compound; symmetry; system; method; remark; result
K2HfSe3; C2/m; (10-1) surface; r2SCAN+rVV10; -; ionization energy 4.8 eV
alpha-Zn₂SiO₄; -; substitutional Sc impurity at the Si site (Sc_Si); the study of a defect (r2SCAN, along one configuration coordinate); -; "width of the defect's emission band at half its height, at 300 K 0.64 eV; defect's Huang-Rhys factor 17.1"
SrSi₇N₁₀; Pc; (100)-oriented surface; r2SCAN+rVV10; from the mean of two faces 0.5 eV apart; "semilocal electron affinity 0.95 eV; semilocal ionisation energy 5.44 eV"
niobium vanadium sulfide (Nb₃VS₆); P6₃22; -; r2SCAN+rVV10; -; volume 18 Å³/atom
Y₇AlCr₈Te₈O₄₈; P1̄; (0001)-oriented surface; r2SCAN+U; -; ionization energy 6.1 eV
intermetallic CaPdCu; Imma; (100)-oriented surface; r²SCAN; -; surface energy 1.1 J/m2
calcium indium chloride (Ca₃In₂Cl₈); C2/m; -; HSE; -; calculated least direct gap 4.75 eV
titanium vanadium selenide (TiV₂Se₄); C2/m; -; r²SCAN; -; "shear modulus 44 GPa; Young's modulus 111 GPa"
intermetallic LaNi₂Rh₃; P6/mmm; (101̄1)-oriented surface, spin-paired calculation; r²SCAN; -; surface energy 2.0 J/m2
intermetallic Hf₂Ga₂Al; Fdd2; (131)-oriented surface; r²SCAN; -; surface energy 1.9 J/m2
ZnInAsSe; R3m; -; HSE; -; volume 26 Å³/atom
BN; F4̄3m; substitutional Fe impurity at the B site (Fe_B); r2SCAN, against HSE06's band edges; -; "defect's donor level, below the conduction-band bottom 3.45 eV; defect's acceptor level, above the valence-band top 3.66 eV; defect's deepest level, from the nearer band edge 2.34 eV"
LiMgTa2N4; I-4m2; -; r²SCAN; -; "shear modulus 155 GPa; Young's modulus 381 GPa"
strontium cadmium oxide (Sr₃CdO₄); Pm3̄m; -; HSE; -; "complexity factor of the electrons in HSE06 1; electron mass in HSE06, in the lightest direction 0.24 mₑ; electron mass in HSE06, in the heaviest direction 0.24 mₑ; assured complexity factor of the electrons in HSE06 1; assured density-of-states mass of the electrons in HSE06 0.24 mₑ; least vertical distance from the electrons' band to the next, near its edge, in HSE06, up to 5 eV 3.46 eV"
Hf8RuTe6; Pmmn; (011) surface; r²SCAN; perhaps lowered by a distortion; surface energy 0.7 J/m2
yttrium telluride (Y₇Te₂); Pnma; -; r2SCAN+rVV10; -; volume 31 Å³/atom